Calculated properties

Task: estimate the r2SCAN+D3(BJ) result for a two-dimensional structure of WMo$_2$Se$_4$Te$_2$ (Cm) (1-layer-thick film).
Answer: cleavage energy E$_{cl}$ 0.44 J m⁻²

Task: estimate the DFT-PBEsol result for the (110) face of Pt$_3$Cu (P4/mmm) (7.7 Å thick film).
Answer: γ$_{surf}$ 2.18 J m⁻²

Q: What does r2SCAN+rVV10 give for the (100) surface of YAgSe2 (P-421m) (16.6 Å film)?
A: The EA is 4.50 eV.

Task: estimate the DFT-r2SCAN result for the (10-11) surface of Ta6Fe7 (R-3m) (4.1 Å film).
Answer: γ$_{surf}$ 3.02 J m⁻²